Pt$_{3}$Rh (No. 221) / GGA-PBEsol (remark: without LO-TO splitting) / highest-frequency Γ mode without LO–TO splitting 210 cm-1